1. ScAsO₃ in R3̄, rhombohedral: HSE06 calculated least direct gap 4.82 eV
2. NaLiBa₂B₂S₆ in P2₁/c, monoclinic: HSE06 calculated least direct gap 3.88 eV, density 2.94 g/cm³, energy above competing phases 20 meV/atom
3. PbTe₂ in Pa3̄, cubic: HSE06 calculated least direct gap 1.15 eV
4. LiAg₃Si₂O₆ in P2₁, monoclinic: HSE06 calculated least direct gap 2.79 eV
5. GeTe in Cmc2₁, orthorhombic: HSE06 calculated least direct gap 1.41 eV
6. β-KSiH₃: HSE06 calculated least direct gap 3.23 eV
7. MoBO₃ in R3̄c, rhombohedral: r2SCAN calculated least direct gap 1.99 eV, calculated band gap with spin-orbit coupling 1.79 eV
8. Sr₇CaIr₂O₁₂ in R32, rhombohedral: HSE06 calculated least direct gap 1.43 eV
9. Y₂GeO₅ in Pnma, orthorhombic: HSE06 calculated least direct gap 5.79 eV, calculated band gap with spin-orbit coupling 5.41 eV
10. Y₂AlTeSeBr₃Cl₂ in C2, monoclinic: HSE06 calculated least direct gap 3.64 eV
11. ZnGeAsP in Cc: r2SCAN calculated least direct gap 1.22 eV
12. MgAuSeI in Pmc21: HSEsol calculated least direct gap 3.88 eV, calculated band gap with spin-orbit coupling 3.59 eV, density 5.57 g/cm³, energy above competing phases 89 meV/atom
13. La₂P₃N₇ in P4̄2₁m, tetragonal: HSE06 calculated least direct gap 4.47 eV
14. calcium-ferrite-type CaGa₂O₄, spin-restricted: r2SCAN calculated least direct gap 4.08 eV
15. BeBPS in Pmm2: HSE06 calculated least direct gap 1.22 eV, density 2.64 g/cm³
16. K₄MgPtS₄ in Pccm, orthorhombic: HSE06 calculated least direct gap 2.22 eV, calculated band gap with spin-orbit coupling 2.18 eV, density 3.11 g/cm³, energy above competing phases 85 meV/atom
17. Li₂Ni₁₉Si₆O₃₂ in C2/m, monoclinic: HSE06 calculated least direct gap 4.43 eV
18. HgZnTe2 in Pna21: HSE06 calculated least direct gap 1.00 eV, density 6.77 g/cm³, energy above competing phases 9 meV/atom
19. MgTi₂O₅ in C2/c, monoclinic: HSE06 calculated least direct gap 4.50 eV; vs lab value: MgTi2O5 (Cmcm): band gap = 3.6 eV (298 K)
20. BiBO₃ in R3̄c, rhombohedral: HSE06 calculated least direct gap 4.50 eV, density 6.83 g/cm³
21. InS in P6₃mc, hexagonal: HSE06 calculated least direct gap 1.57 eV, calculated band gap with spin-orbit coupling 1.57 eV; vs lab value: InS (orthorhombic, Pnnm): band gap = 2.07 eV (4.2 K); InS (β, orthorhombic): smallest direct gap = 2.58 eV
22. Pb₄Sn₂TaSbO₁₃ in C2, monoclinic: r2SCANh calculated least direct gap 2.65 eV, density 8.82 g/cm³, energy above competing phases -4 meV/atom
23. La3BiO7 in Cmcm: HSE06 calculated least direct gap 3.12 eV
24. CdSnN2 in Pna21: HSE06 calculated least direct gap 0.85 eV